According to DFT (PBEsol), the Ru-Co-Al compound RuCoAl2 (space group P4/mmm) has a density of states within about 0.2 eV of the Fermi energy of 0.588 states/eV per atom, an average electron speed at the Fermi level of 3.834 10⁵ m/s, an arithmetic mean of the Voigt and Reuss shear moduli of 117.4 GPa, a VRH-averaged elastic modulus E of 295.4 GPa, a c11 of 321.0 GPa and a c12 of 135.8 GPa. According to LAK, germanium(IV) bromide (space group P-43m) (ε_biax = +4.5% in the (001) plane) (remark: doubtful) has an electron effective mass m* of 0.59 m_e. According to PW91, Br2ClIIn2Tl2 (space group P4mm) has an electron effective mass m* of 0.20 m_e. At the DFT (PBE) level, copper(I) oxide (space group Pn-3m) (+1.5% [001] uniaxial strain, lateral dimensions fixed) shows a strain energy per atom of 0.345 meV per atom and a uniaxial stress σ (positive in tension) of 1.808 GPa. At the PET-OMAD-S (machine-learned potential) level, ordered CdS0.5Se0.5 (space group Cm) shows a ΔE_f of -0.59 eV per atom. At the DFT (PBEsol) level, the Fe-Co-Ni compound Fe4Co3Ni (space group Cmmm) shows a density of states within about 0.2 eV of the Fermi energy of 1.018 states/eV per atom, a spin polarization P close to the Fermi level of -72.44 % and a largest local spin magnetic moment μ_spin of 2.681 μ_B. According to PBE0, La4MgOS6 (space group P63mc) (+3% axial strain in the [0001] direction) has a calculated smallest direct gap of 4.597 eV. According to SevenNet-0 (machine-learned potential), Ag4HfS2Se2 (space group P-421m) has a compression modulus of 38 GPa. According to DFT (PBEsol), rock-salt ScSb (space group Fm-3m) has a density of states within about 0.2 eV of the Fermi energy of 0.185 states/eV per atom and an average electron speed at the Fermi level of 6.923 10⁵ m/s. According to DFT (PBE), aluminium niobate (space group P-4m2) (remark: without LO-TO splitting) has a top zone-centre optical mode of 709 cm⁻¹. According to DFT (PBE), a 2D sheet of chromium(III) iodide has a largest local spin magnetic moment μ_spin of 3.009 μ_B. At the revTPSS level, B20 manganese monosilicide (space group P213) (ε_biax = -1% in the (001) plane) shows a magnetic moment per atom of 0.50 μB per atom. Experimentally, unstrained MnSi (P213) has a saturation moment per atom of 0.2 μB (below Curie temperature). At the DFT (PBEsol) level, PdSe (space group Fm-3m) shows a theoretical density of 8.773 g/cc, an average nearest-neighbour interatomic distance of 2.598 angstrom, a unit-cell edge length a of 5.197 angstrom and a minimum nearest-neighbour distance for Pd of 2.598 angstrom. In experiments on PdSe (P42/m), the density is 7.8 g/cm³. According to DFT (r2SCAN), TaP (space group I41md) has an arithmetic mean of the Voigt and Reuss shear moduli of 124.8 GPa, a VRH-averaged elastic modulus E of 313.0 GPa, a c11 of 371.5 GPa, a c12 of 165.2 GPa, a c13 of 135.2 GPa and a c33 of 308.4 GPa. At the DFT (PBE) level, Cu2ZrP2 (space group P-3m1) shows an atomic volume of 15.6 Å3/atom. At the PBE+U level, magnesium manganese oxide (Mg3Mn2O6) (space group R-3c) shows a ΔE_f of -2.36 eV per atom.